Relaxed structures from a DFT study of an adlayer of atomic F on Al-terminated NiAl(100)

They can include metastable forms and reference structures, such as a clean host or a free molecule. Learned potentials proposed many of the starting structures, and made any amorphous part.

A slab (Al48FNi36), relaxed in rev-vdW-DF2 with the first 48 atoms held:
85
Lattice="10.3862 0 0 -3.9947 9.5872 0 0 0 25" pbc="T T F"
Al 1.997 0.4 6
Al 5.992 1.198 6
Al -0.399 1.997 6
Al 3.595 2.796 6
Al 7.59 3.595 6
Al 1.198 4.394 6
Al 5.193 5.193 6
Al -1.198 5.992 6
Al 2.796 6.791 6
Al 6.791 7.59 6
Al 0.399 8.389 6
Al 4.394 9.188 6
Ni 0 0 7.44
Ni 3.995 0.799 7.44
Ni 7.989 1.598 7.44
Ni 1.598 2.397 7.44
Ni 5.593 3.196 7.44
Ni -0.799 3.995 7.44
Ni 3.196 4.794 7.44
Ni 7.19 5.593 7.44
Ni 0.799 6.392 7.44
Ni 4.794 7.19 7.44
Ni -1.598 7.989 7.44
Ni 2.397 8.788 7.44
Al 1.997 0.4 8.881
Al 5.992 1.198 8.881
Al -0.399 1.997 8.881
Al 3.595 2.796 8.881
Al 7.59 3.595 8.881
Al 1.198 4.394 8.881
Al 5.193 5.193 8.881
Al -1.198 5.992 8.881
Al 2.796 6.791 8.881
Al 6.791 7.59 8.881
Al 0.399 8.389 8.881
Al 4.394 9.188 8.881
Ni 0 0 10.321
Ni 3.995 0.799 10.321
Ni 7.989 1.598 10.321
Ni 1.598 2.397 10.321
Ni 5.593 3.196 10.321
Ni -0.799 3.995 10.321
Ni 3.196 4.794 10.321
Ni 7.19 5.593 10.321
Ni 0.799 6.392 10.321
Ni 4.794 7.19 10.321
Ni -1.598 7.989 10.321
Ni 2.397 8.788 10.321
Al 1.998 0.422 11.777
Al 5.986 1.202 11.761
Al -0.389 2.013 11.775
Al 3.592 2.798 11.787
Al 7.61 3.605 11.777
Al 1.198 4.394 11.787
Al 5.173 5.183 11.777
Al -1.196 5.99 11.787
Al 2.786 6.775 11.775
Al 6.797 7.586 11.761
Al 0.398 8.366 11.777
Al 4.394 9.188 11.752
Ni 7.986 1.585 13.214
Ni 4.797 7.203 13.212
Ni 2.407 8.796 13.213
Ni 6.381 9.579 13.213
Ni 4.015 0.759 13.255
Ni 1.588 2.452 13.341
Ni 5.637 3.192 13.256
Ni -0.744 4.007 13.342
Ni 3.141 4.781 13.341
Ni 7.146 5.596 13.255
Ni 0.808 6.337 13.342
Ni -1.618 8.029 13.256
Al 1.985 0.426 14.614
Al 6.013 1.184 14.615
Al -0.433 1.946 14.599
Al 3.653 2.758 14.594
Al 7.619 3.594 14.614
Al 5.164 5.194 14.614
Al -1.256 6.03 14.595
Al 2.83 6.842 14.599
Al 6.769 7.604 14.615
Al 0.412 8.363 14.614
Al 4.394 9.188 14.618
Al 1.199 4.394 14.796
F 1.199 4.393 16.489

A slab (Al48FNi36), relaxed in rev-vdW-DF2 with the first 48 atoms held:
85
Lattice="10.3862 0 0 -3.9947 9.5872 0 0 0 25" pbc="T T F"
Al 1.997 0.4 6
Al 5.992 1.198 6
Al -0.399 1.997 6
Al 3.595 2.796 6
Al 7.59 3.595 6
Al 1.198 4.394 6
Al 5.193 5.193 6
Al -1.198 5.992 6
Al 2.796 6.791 6
Al 6.791 7.59 6
Al 0.399 8.389 6
Al 4.394 9.188 6
Ni 0 0 7.44
Ni 3.995 0.799 7.44
Ni 7.989 1.598 7.44
Ni 1.598 2.397 7.44
Ni 5.593 3.196 7.44
Ni -0.799 3.995 7.44
Ni 3.196 4.794 7.44
Ni 7.19 5.593 7.44
Ni 0.799 6.392 7.44
Ni 4.794 7.19 7.44
Ni -1.598 7.989 7.44
Ni 2.397 8.788 7.44
Al 1.997 0.4 8.881
Al 5.992 1.198 8.881
Al -0.399 1.997 8.881
Al 3.595 2.796 8.881
Al 7.59 3.595 8.881
Al 1.198 4.394 8.881
Al 5.193 5.193 8.881
Al -1.198 5.992 8.881
Al 2.796 6.791 8.881
Al 6.791 7.59 8.881
Al 0.399 8.389 8.881
Al 4.394 9.188 8.881
Ni 0 0 10.321
Ni 3.995 0.799 10.321
Ni 7.989 1.598 10.321
Ni 1.598 2.397 10.321
Ni 5.593 3.196 10.321
Ni -0.799 3.995 10.321
Ni 3.196 4.794 10.321
Ni 7.19 5.593 10.321
Ni 0.799 6.392 10.321
Ni 4.794 7.19 10.321
Ni -1.598 7.989 10.321
Ni 2.397 8.788 10.321
Al 1.981 0.4 11.774
Al 5.998 1.208 11.761
Al -0.44 1.991 11.776
Al 3.589 2.812 11.774
Al 7.575 3.572 11.792
Al 1.189 4.434 11.776
Al 5.203 5.154 11.776
Al -1.183 6.015 11.792
Al 2.803 6.776 11.774
Al 6.831 7.596 11.776
Al 0.393 8.38 11.761
Al 4.411 9.188 11.774
Ni 4 0.795 13.177
Ni 1.525 2.445 13.166
Ni -0.829 4.014 13.245
Ni 7.221 5.572 13.244
Ni 4.867 7.142 13.165
Ni 2.391 8.792 13.178
Ni 0 0 13.304
Ni 3.196 4.794 13.304
Ni 7.938 1.537 13.358
Ni 5.556 3.125 13.358
Ni 0.835 6.462 13.358
Ni -1.547 8.05 13.359
Al 1.994 0.494 14.616
Al -0.419 2.014 14.615
Al 3.506 2.763 14.616
Al 7.582 3.583 14.64
Al 1.176 4.406 14.615
Al 5.216 5.182 14.615
Al -1.19 6.004 14.64
Al 2.885 6.824 14.616
Al 6.81 7.573 14.615
Al 4.398 9.093 14.616
Al 5.943 1.126 14.659
Al 0.448 8.462 14.659
F 5.191 0 16.006

A slab (Al48F4Ni36), relaxed in rev-vdW-DF2 with the first 48 atoms held:
88
Lattice="10.3862 0 0 -3.9947 9.5872 0 0 0 25" pbc="T T F"
Al 1.997 0.4 6
Al 5.992 1.198 6
Al -0.399 1.997 6
Al 3.595 2.796 6
Al 7.59 3.595 6
Al 1.198 4.394 6
Al 5.193 5.193 6
Al -1.198 5.992 6
Al 2.796 6.791 6
Al 6.791 7.59 6
Al 0.399 8.389 6
Al 4.394 9.188 6
Ni 0 0 7.44
Ni 3.995 0.799 7.44
Ni 7.989 1.598 7.44
Ni 1.598 2.397 7.44
Ni 5.593 3.196 7.44
Ni -0.799 3.995 7.44
Ni 3.196 4.794 7.44
Ni 7.19 5.593 7.44
Ni 0.799 6.392 7.44
Ni 4.794 7.19 7.44
Ni -1.598 7.989 7.44
Ni 2.397 8.788 7.44
Al 1.997 0.4 8.881
Al 5.992 1.198 8.881
Al -0.399 1.997 8.881
Al 3.595 2.796 8.881
Al 7.59 3.595 8.881
Al 1.198 4.394 8.881
Al 5.193 5.193 8.881
Al -1.198 5.992 8.881
Al 2.796 6.791 8.881
Al 6.791 7.59 8.881
Al 0.399 8.389 8.881
Al 4.394 9.188 8.881
Ni 0 0 10.321
Ni 3.995 0.799 10.321
Ni 7.989 1.598 10.321
Ni 1.598 2.397 10.321
Ni 5.593 3.196 10.321
Ni -0.799 3.995 10.321
Ni 3.196 4.794 10.321
Ni 7.19 5.593 10.321
Ni 0.799 6.392 10.321
Ni 4.794 7.19 10.321
Ni -1.598 7.989 10.321
Ni 2.397 8.788 10.321
Al 1.957 0.377 11.776
Al 5.996 1.233 11.755
Al -0.425 1.957 11.78
Al 3.6 2.842 11.776
Al 7.563 3.556 11.78
Al 1.226 4.433 11.78
Al 5.188 5.147 11.776
Al -1.173 6.032 11.78
Al 2.793 6.756 11.755
Al 6.831 7.612 11.776
Al 0.369 8.372 11.755
Al 4.425 9.204 11.755
Ni 3.958 0.823 13.106
Ni -0.799 3.995 13.083
Ni 4.83 7.166 13.106
Ni 2.397 8.788 13.082
Ni 1.578 2.41 13.161
Ni 7.21 5.579 13.161
Ni 7.952 1.541 13.394
Ni 0.837 6.448 13.394
Ni 5.551 3.173 13.475
Ni 3.238 4.816 13.475
Ni -1.593 8.037 13.475
Ni 6.386 9.54 13.475
Al 2.012 0.5 14.648
Al 5.927 1.116 14.589
Al -0.403 2.067 14.608
Al 3.508 2.744 14.647
Al 7.656 3.619 14.608
Al 1.133 4.371 14.608
Al 5.281 5.246 14.648
Al -1.194 5.923 14.608
Al 2.861 6.874 14.589
Al 6.776 7.489 14.647
Al 0.451 8.48 14.589
Al 4.343 9.096 14.589
F 3.589 7.993 15.946
F 1.204 9.583 15.946
F 2.809 1.589 15.994
F 5.979 6.4 15.994

A slab (Al48F4Ni36), relaxed in rev-vdW-DF2 with the first 48 atoms held:
88
Lattice="10.3862 0 0 -3.9947 9.5872 0 0 0 25" pbc="T T F"
Al 1.997 0.4 6
Al 5.992 1.198 6
Al -0.399 1.997 6
Al 3.595 2.796 6
Al 7.59 3.595 6
Al 1.198 4.394 6
Al 5.193 5.193 6
Al -1.198 5.992 6
Al 2.796 6.791 6
Al 6.791 7.59 6
Al 0.399 8.389 6
Al 4.394 9.188 6
Ni 0 0 7.44
Ni 3.995 0.799 7.44
Ni 7.989 1.598 7.44
Ni 1.598 2.397 7.44
Ni 5.593 3.196 7.44
Ni -0.799 3.995 7.44
Ni 3.196 4.794 7.44
Ni 7.19 5.593 7.44
Ni 0.799 6.392 7.44
Ni 4.794 7.19 7.44
Ni -1.598 7.989 7.44
Ni 2.397 8.788 7.44
Al 1.997 0.4 8.881
Al 5.992 1.198 8.881
Al -0.399 1.997 8.881
Al 3.595 2.796 8.881
Al 7.59 3.595 8.881
Al 1.198 4.394 8.881
Al 5.193 5.193 8.881
Al -1.198 5.992 8.881
Al 2.796 6.791 8.881
Al 6.791 7.59 8.881
Al 0.399 8.389 8.881
Al 4.394 9.188 8.881
Ni 0 0 10.321
Ni 3.995 0.799 10.321
Ni 7.989 1.598 10.321
Ni 1.598 2.397 10.321
Ni 5.593 3.196 10.321
Ni -0.799 3.995 10.321
Ni 3.196 4.794 10.321
Ni 7.19 5.593 10.321
Ni 0.799 6.392 10.321
Ni 4.794 7.19 10.321
Ni -1.598 7.989 10.321
Ni 2.397 8.788 10.321
Al 2.004 0.384 11.748
Al -1.178 6.006 11.747
Al 6.802 7.605 11.734
Al 5.957 1.233 11.782
Al -0.431 1.973 11.759
Al 3.592 2.81 11.818
Al 7.548 3.608 11.774
Al 1.244 4.366 11.769
Al 5.185 5.175 11.813
Al 2.833 6.785 11.786
Al 0.403 8.372 11.754
Al 4.388 9.207 11.767
Ni -0.803 3.994 13.127
Ni 1.557 2.275 13.232
Ni 7.22 5.699 13.218
Ni 0.873 6.322 13.196
Ni 4.906 7.215 13.219
Ni 2.364 8.868 13.244
Ni 3.955 0.759 13.26
Ni 7.863 1.643 13.288
Ni -1.642 8.01 13.252
Ni -3.925 9.541 13.255
Ni 5.501 3.195 13.475
Ni 3.271 4.802 13.502
Al 0.392 8.294 14.532
Al 4.41 9.212 14.528
Al -0.478 1.995 14.551
Al 7.627 3.681 14.56
Al 1.148 4.33 14.565
Al -1.136 5.971 14.557
Al 2.834 6.893 14.578
Al 5.951 1.176 14.744
Al 3.471 2.71 14.7
Al 5.299 5.284 14.711
Al 2.001 0.366 14.816
Al 6.821 7.61 14.815
F 2.773 1.584 16.052
F 6.017 6.418 16.058
F -2.783 8.786 16.076
F 5.931 1.107 16.437

A slab (Al48F4Ni36), relaxed in rev-vdW-DF2 with the first 48 atoms held:
88
Lattice="10.3862 0 0 -3.9947 9.5872 0 0 0 25" pbc="T T F"
Al 1.997 0.4 6
Al 5.992 1.198 6
Al -0.399 1.997 6
Al 3.595 2.796 6
Al 7.59 3.595 6
Al 1.198 4.394 6
Al 5.193 5.193 6
Al -1.198 5.992 6
Al 2.796 6.791 6
Al 6.791 7.59 6
Al 0.399 8.389 6
Al 4.394 9.188 6
Ni 0 0 7.44
Ni 3.995 0.799 7.44
Ni 7.989 1.598 7.44
Ni 1.598 2.397 7.44
Ni 5.593 3.196 7.44
Ni -0.799 3.995 7.44
Ni 3.196 4.794 7.44
Ni 7.19 5.593 7.44
Ni 0.799 6.392 7.44
Ni 4.794 7.19 7.44
Ni -1.598 7.989 7.44
Ni 2.397 8.788 7.44
Al 1.997 0.4 8.881
Al 5.992 1.198 8.881
Al -0.399 1.997 8.881
Al 3.595 2.796 8.881
Al 7.59 3.595 8.881
Al 1.198 4.394 8.881
Al 5.193 5.193 8.881
Al -1.198 5.992 8.881
Al 2.796 6.791 8.881
Al 6.791 7.59 8.881
Al 0.399 8.389 8.881
Al 4.394 9.188 8.881
Ni 0 0 10.321
Ni 3.995 0.799 10.321
Ni 7.989 1.598 10.321
Ni 1.598 2.397 10.321
Ni 5.593 3.196 10.321
Ni -0.799 3.995 10.321
Ni 3.196 4.794 10.321
Ni 7.19 5.593 10.321
Ni 0.799 6.392 10.321
Ni 4.794 7.19 10.321
Ni -1.598 7.989 10.321
Ni 2.397 8.788 10.321
Al -0.385 1.964 11.747
Al 7.58 3.586 11.739
Al 2.001 0.357 11.78
Al 6.033 1.21 11.789
Al 3.637 2.818 11.776
Al 1.238 4.405 11.752
Al 5.159 5.188 11.763
Al -1.185 6.02 11.752
Al 2.752 6.772 11.779
Al 6.758 7.625 11.762
Al 0.376 8.357 11.782
Al 4.384 9.22 11.786
Ni 4.055 0.798 13.15
Ni 1.639 2.381 13.141
Ni -0.759 3.99 13.086
Ni 7.171 5.612 13.094
Ni 4.682 7.205 13.203
Ni 8.084 1.703 13.348
Ni 2.335 8.721 13.294
Ni 0.022 0.016 13.394
Ni 5.65 3.245 13.393
Ni 3.2 4.812 13.4
Ni 0.798 6.315 13.41
Ni -1.738 7.928 13.4
Al 2.081 0.439 14.607
Al 6.021 1.177 14.6
Al -0.302 2.056 14.612
Al 3.614 2.746 14.609
Al 7.668 3.698 14.574
Al 1.187 4.28 14.612
Al 5.226 5.259 14.612
Al -1.237 5.917 14.584
Al 6.644 7.532 14.624
Al 0.318 8.394 14.578
Al 4.351 9.232 14.566
Al 2.765 6.798 14.761
F -1.986 4.801 15.93
F 0.383 3.197 15.963
F 5.995 6.35 15.964
F 2.871 6.817 16.454

A slab (Al48F4Ni36), relaxed in rev-vdW-DF2 with the first 48 atoms held:
88
Lattice="10.3862 0 0 -3.9947 9.5872 0 0 0 25" pbc="T T F"
Al 1.997 0.4 6
Al 5.992 1.198 6
Al -0.399 1.997 6
Al 3.595 2.796 6
Al 7.59 3.595 6
Al 1.198 4.394 6
Al 5.193 5.193 6
Al -1.198 5.992 6
Al 2.796 6.791 6
Al 6.791 7.59 6
Al 0.399 8.389 6
Al 4.394 9.188 6
Ni 0 0 7.44
Ni 3.995 0.799 7.44
Ni 7.989 1.598 7.44
Ni 1.598 2.397 7.44
Ni 5.593 3.196 7.44
Ni -0.799 3.995 7.44
Ni 3.196 4.794 7.44
Ni 7.19 5.593 7.44
Ni 0.799 6.392 7.44
Ni 4.794 7.19 7.44
Ni -1.598 7.989 7.44
Ni 2.397 8.788 7.44
Al 1.997 0.4 8.881
Al 5.992 1.198 8.881
Al -0.399 1.997 8.881
Al 3.595 2.796 8.881
Al 7.59 3.595 8.881
Al 1.198 4.394 8.881
Al 5.193 5.193 8.881
Al -1.198 5.992 8.881
Al 2.796 6.791 8.881
Al 6.791 7.59 8.881
Al 0.399 8.389 8.881
Al 4.394 9.188 8.881
Ni 0 0 10.321
Ni 3.995 0.799 10.321
Ni 7.989 1.598 10.321
Ni 1.598 2.397 10.321
Ni 5.593 3.196 10.321
Ni -0.799 3.995 10.321
Ni 3.196 4.794 10.321
Ni 7.19 5.593 10.321
Ni 0.799 6.392 10.321
Ni 4.794 7.19 10.321
Ni -1.598 7.989 10.321
Ni 2.397 8.788 10.321
Al -1.179 5.979 11.736
Al 6.793 7.589 11.713
Al 2.015 0.41 11.782
Al 5.946 1.229 11.801
Al -0.396 1.975 11.774
Al 3.591 2.799 11.842
Al 7.565 3.596 11.768
Al 1.243 4.365 11.773
Al 5.19 5.172 11.782
Al 2.818 6.796 11.774
Al 0.389 8.411 11.768
Al 4.369 9.205 11.754
Ni -0.775 3.968 13.165
Ni 7.208 5.662 13.188
Ni 0.833 6.379 13.165
Ni 4.882 7.198 13.189
Ni -1.655 7.947 13.188
Ni 6.418 9.504 13.19
Ni 7.894 1.625 13.268
Ni 2.335 8.865 13.268
Ni 3.959 0.833 13.437
Ni 1.609 2.317 13.404
Ni 5.547 3.215 13.437
Ni 3.274 4.814 13.405
Al 4.398 9.185 14.515
Al -0.464 1.951 14.565
Al 7.639 3.667 14.562
Al 1.172 4.411 14.551
Al -1.154 5.963 14.554
Al 2.815 6.868 14.565
Al 0.353 8.315 14.562
Al 1.948 0.28 14.677
Al 5.285 5.285 14.677
Al 5.991 1.199 14.774
Al 3.555 2.823 14.832
Al 6.805 7.581 14.772
F 6.005 6.401 16.025
F -2.798 8.773 16.026
F 6.185 1.068 16.447
F 3.464 2.881 16.518

A slab (Al48F6Ni36), relaxed in rev-vdW-DF2 with the first 48 atoms held:
90
Lattice="10.3862 0 0 -3.9947 9.5872 0 0 0 25" pbc="T T F"
Al 1.997 0.4 6
Al 5.992 1.198 6
Al -0.399 1.997 6
Al 3.595 2.796 6
Al 7.59 3.595 6
Al 1.198 4.394 6
Al 5.193 5.193 6
Al -1.198 5.992 6
Al 2.796 6.791 6
Al 6.791 7.59 6
Al 0.399 8.389 6
Al 4.394 9.188 6
Ni 0 0 7.44
Ni 3.995 0.799 7.44
Ni 7.989 1.598 7.44
Ni 1.598 2.397 7.44
Ni 5.593 3.196 7.44
Ni -0.799 3.995 7.44
Ni 3.196 4.794 7.44
Ni 7.19 5.593 7.44
Ni 0.799 6.392 7.44
Ni 4.794 7.19 7.44
Ni -1.598 7.989 7.44
Ni 2.397 8.788 7.44
Al 1.997 0.4 8.881
Al 5.992 1.198 8.881
Al -0.399 1.997 8.881
Al 3.595 2.796 8.881
Al 7.59 3.595 8.881
Al 1.198 4.394 8.881
Al 5.193 5.193 8.881
Al -1.198 5.992 8.881
Al 2.796 6.791 8.881
Al 6.791 7.59 8.881
Al 0.399 8.389 8.881
Al 4.394 9.188 8.881
Ni 0 0 10.321
Ni 3.995 0.799 10.321
Ni 7.989 1.598 10.321
Ni 1.598 2.397 10.321
Ni 5.593 3.196 10.321
Ni -0.799 3.995 10.321
Ni 3.196 4.794 10.321
Ni 7.19 5.593 10.321
Ni 0.799 6.392 10.321
Ni 4.794 7.19 10.321
Ni -1.598 7.989 10.321
Ni 2.397 8.788 10.321
Al 1.972 0.361 11.764
Al 6.017 1.236 11.764
Al -0.425 1.959 11.764
Al 3.62 2.834 11.764
Al 7.565 3.557 11.764
Al 1.224 4.432 11.764
Al 5.168 5.155 11.764
Al -1.173 6.03 11.764
Al 2.771 6.753 11.764
Al 6.816 7.628 11.764
Al 0.374 8.351 11.764
Al 4.419 9.226 11.764
Ni 3.995 0.799 13.092
Ni 1.598 2.397 13.091
Ni -0.799 3.994 13.092
Ni 7.191 5.593 13.092
Ni 4.794 7.191 13.092
Ni 2.397 8.788 13.091
Ni 0 -0.001 13.494
Ni 7.99 1.598 13.494
Ni 5.593 3.195 13.495
Ni 3.196 4.793 13.494
Ni 0.8 6.391 13.494
Ni -1.597 7.989 13.495
Al 2.054 0.482 14.606
Al 5.938 1.114 14.606
Al -0.342 2.08 14.606
Al 3.54 2.712 14.606
Al 7.647 3.678 14.606
Al 1.144 4.31 14.606
Al 5.25 5.276 14.606
Al -1.252 5.907 14.606
Al 2.854 6.873 14.606
Al 6.737 7.506 14.606
Al 0.457 8.471 14.606
Al 4.34 9.104 14.606
F 2.798 1.597 15.963
F 0.401 3.192 15.963
F -1.995 4.791 15.963
F 5.995 6.39 15.963
F 3.598 7.988 15.963
F 1.201 9.584 15.963

A slab (Al48F6Ni36), relaxed in rev-vdW-DF2 with the first 48 atoms held:
90
Lattice="10.3862 0 0 -3.9947 9.5872 0 0 0 25" pbc="T T F"
Al 1.997 0.4 6
Al 5.992 1.198 6
Al -0.399 1.997 6
Al 3.595 2.796 6
Al 7.59 3.595 6
Al 1.198 4.394 6
Al 5.193 5.193 6
Al -1.198 5.992 6
Al 2.796 6.791 6
Al 6.791 7.59 6
Al 0.399 8.389 6
Al 4.394 9.188 6
Ni 0 0 7.44
Ni 3.995 0.799 7.44
Ni 7.989 1.598 7.44
Ni 1.598 2.397 7.44
Ni 5.593 3.196 7.44
Ni -0.799 3.995 7.44
Ni 3.196 4.794 7.44
Ni 7.19 5.593 7.44
Ni 0.799 6.392 7.44
Ni 4.794 7.19 7.44
Ni -1.598 7.989 7.44
Ni 2.397 8.788 7.44
Al 1.997 0.4 8.881
Al 5.992 1.198 8.881
Al -0.399 1.997 8.881
Al 3.595 2.796 8.881
Al 7.59 3.595 8.881
Al 1.198 4.394 8.881
Al 5.193 5.193 8.881
Al -1.198 5.992 8.881
Al 2.796 6.791 8.881
Al 6.791 7.59 8.881
Al 0.399 8.389 8.881
Al 4.394 9.188 8.881
Ni 0 0 10.321
Ni 3.995 0.799 10.321
Ni 7.989 1.598 10.321
Ni 1.598 2.397 10.321
Ni 5.593 3.196 10.321
Ni -0.799 3.995 10.321
Ni 3.196 4.794 10.321
Ni 7.19 5.593 10.321
Ni 0.799 6.392 10.321
Ni 4.794 7.19 10.321
Ni -1.598 7.989 10.321
Ni 2.397 8.788 10.321
Al 2.02 0.367 11.748
Al -0.421 1.964 11.745
Al 3.626 2.808 11.75
Al 7.552 3.604 11.748
Al 1.209 4.41 11.728
Al -1.199 6.025 11.75
Al 6.043 1.188 11.777
Al 5.16 5.187 11.769
Al 2.789 6.78 11.805
Al 6.762 7.633 11.777
Al 0.406 8.356 11.77
Al 4.402 9.199 11.791
Ni 1.606 2.38 13.065
Ni -0.817 3.996 13.065
Ni 4.077 0.803 13.161
Ni 7.162 5.67 13.161
Ni 5.604 3.117 13.338
Ni 4.756 7.186 13.326
Ni -1.675 7.968 13.338
Ni 2.407 8.752 13.326
Ni 0.113 0.037 13.383
Ni 7.98 1.716 13.384
Ni 3.123 4.762 13.363
Ni 0.797 6.313 13.363
Al 5.184 5.145 14.529
Al 0.358 8.363 14.529
Al 4.432 9.245 14.538
Al 2.128 0.476 14.595
Al -0.363 2.051 14.575
Al 3.561 2.748 14.592
Al 7.61 3.745 14.595
Al 1.118 4.274 14.565
Al -1.23 5.941 14.592
Al 6.009 1.146 14.73
Al 6.736 7.585 14.729
Al 2.791 6.783 14.767
F 2.792 1.652 15.926
F 0.378 3.165 15.909
F -1.947 4.811 15.926
F 5.85 1.249 16.411
F 6.892 7.477 16.41
F 2.761 6.736 16.455

A slab (Al48F6Ni36), relaxed in rev-vdW-DF2 with the first 48 atoms held:
90
Lattice="10.3862 0 0 -3.9947 9.5872 0 0 0 25" pbc="T T F"
Al 1.997 0.4 6
Al 5.992 1.198 6
Al -0.399 1.997 6
Al 3.595 2.796 6
Al 7.59 3.595 6
Al 1.198 4.394 6
Al 5.193 5.193 6
Al -1.198 5.992 6
Al 2.796 6.791 6
Al 6.791 7.59 6
Al 0.399 8.389 6
Al 4.394 9.188 6
Ni 0 0 7.44
Ni 3.995 0.799 7.44
Ni 7.989 1.598 7.44
Ni 1.598 2.397 7.44
Ni 5.593 3.196 7.44
Ni -0.799 3.995 7.44
Ni 3.196 4.794 7.44
Ni 7.19 5.593 7.44
Ni 0.799 6.392 7.44
Ni 4.794 7.19 7.44
Ni -1.598 7.989 7.44
Ni 2.397 8.788 7.44
Al 1.997 0.4 8.881
Al 5.992 1.198 8.881
Al -0.399 1.997 8.881
Al 3.595 2.796 8.881
Al 7.59 3.595 8.881
Al 1.198 4.394 8.881
Al 5.193 5.193 8.881
Al -1.198 5.992 8.881
Al 2.796 6.791 8.881
Al 6.791 7.59 8.881
Al 0.399 8.389 8.881
Al 4.394 9.188 8.881
Ni 0 0 10.321
Ni 3.995 0.799 10.321
Ni 7.989 1.598 10.321
Ni 1.598 2.397 10.321
Ni 5.593 3.196 10.321
Ni -0.799 3.995 10.321
Ni 3.196 4.794 10.321
Ni 7.19 5.593 10.321
Ni 0.799 6.392 10.321
Ni 4.794 7.19 10.321
Ni -1.598 7.989 10.321
Ni 2.397 8.788 10.321
Al 7.57 3.565 11.743
Al 1.998 0.356 11.781
Al 6.02 1.241 11.766
Al -0.409 1.948 11.76
Al 3.617 2.828 11.772
Al 1.232 4.416 11.76
Al 5.151 5.165 11.76
Al -1.18 6.02 11.75
Al 2.756 6.775 11.781
Al 6.798 7.63 11.759
Al 0.381 8.361 11.77
Al 4.415 9.22 11.772
Ni 1.606 2.372 13.103
Ni -0.795 3.973 13.074
Ni 7.168 5.588 13.074
Ni 4.767 7.189 13.103
Ni 4.053 0.83 13.169
Ni 2.403 8.854 13.169
Ni 8 1.606 13.42
Ni 5.595 3.209 13.42
Ni 0.779 6.314 13.423
Ni -1.662 7.941 13.423
Ni 3.167 4.838 13.524
Ni -3.944 9.578 13.524
Al 0.406 8.399 14.521
Al 2.116 0.459 14.635
Al -0.362 2.058 14.609
Al 3.55 2.747 14.624
Al 7.643 3.675 14.569
Al 1.131 4.28 14.607
Al 5.234 5.251 14.609
Al -1.262 5.896 14.576
Al 2.805 6.924 14.635
Al 6.711 7.484 14.607
Al 4.365 9.128 14.624
Al 5.984 1.187 14.711
F -1.998 4.793 15.928
F 2.8 1.634 15.97
F 0.374 3.18 15.956
F 5.987 6.363 15.956
F 3.627 8.007 15.97
F 5.93 1.104 16.406

A slab (Al48F6Ni36), relaxed in rev-vdW-DF2 with the first 48 atoms held:
90
Lattice="10.3862 0 0 -3.9947 9.5872 0 0 0 25" pbc="T T F"
Al 1.997 0.4 6
Al 5.992 1.198 6
Al -0.399 1.997 6
Al 3.595 2.796 6
Al 7.59 3.595 6
Al 1.198 4.394 6
Al 5.193 5.193 6
Al -1.198 5.992 6
Al 2.796 6.791 6
Al 6.791 7.59 6
Al 0.399 8.389 6
Al 4.394 9.188 6
Ni 0 0 7.44
Ni 3.995 0.799 7.44
Ni 7.989 1.598 7.44
Ni 1.598 2.397 7.44
Ni 5.593 3.196 7.44
Ni -0.799 3.995 7.44
Ni 3.196 4.794 7.44
Ni 7.19 5.593 7.44
Ni 0.799 6.392 7.44
Ni 4.794 7.19 7.44
Ni -1.598 7.989 7.44
Ni 2.397 8.788 7.44
Al 1.997 0.4 8.881
Al 5.992 1.198 8.881
Al -0.399 1.997 8.881
Al 3.595 2.796 8.881
Al 7.59 3.595 8.881
Al 1.198 4.394 8.881
Al 5.193 5.193 8.881
Al -1.198 5.992 8.881
Al 2.796 6.791 8.881
Al 6.791 7.59 8.881
Al 0.399 8.389 8.881
Al 4.394 9.188 8.881
Ni 0 0 10.321
Ni 3.995 0.799 10.321
Ni 7.989 1.598 10.321
Ni 1.598 2.397 10.321
Ni 5.593 3.196 10.321
Ni -0.799 3.995 10.321
Ni 3.196 4.794 10.321
Ni 7.19 5.593 10.321
Ni 0.799 6.392 10.321
Ni 4.794 7.19 10.321
Ni -1.598 7.989 10.321
Ni 2.397 8.788 10.321
Al -0.402 1.955 11.749
Al 7.565 3.579 11.735
Al 1.223 4.41 11.735
Al -1.196 6.034 11.75
Al 2.02 0.355 11.779
Al 6.037 1.21 11.781
Al 3.634 2.816 11.762
Al 5.155 5.175 11.762
Al 2.751 6.779 11.781
Al 6.769 7.634 11.778
Al 0.388 8.368 11.778
Al 4.405 9.208 11.778
Ni 1.631 2.384 13.085
Ni -0.799 3.994 13.056
Ni 7.158 5.604 13.085
Ni 4.091 0.839 13.186
Ni 4.698 7.152 13.186
Ni 2.397 8.789 13.294
Ni 8.011 1.663 13.367
Ni 5.623 3.193 13.408
Ni 3.164 4.797 13.409
Ni 0.777 6.327 13.366
Ni 0.131 0.048 13.454
Ni -1.729 7.94 13.456
Al 0.363 8.384 14.524
Al 4.431 9.194 14.524
Al 2.15 0.484 14.638
Al -0.353 2.076 14.579
Al 3.574 2.773 14.623
Al 7.653 3.698 14.566
Al 1.135 4.292 14.566
Al 5.213 5.216 14.623
Al -1.245 5.912 14.58
Al 6.638 7.505 14.637
Al 6.026 1.17 14.735
Al 2.761 6.821 14.733
F 0.385 3.188 15.919
F -1.982 4.8 15.92
F 2.806 1.673 15.963
F 5.982 6.315 15.964
F 5.911 1.2 16.424
F 2.877 6.791 16.423
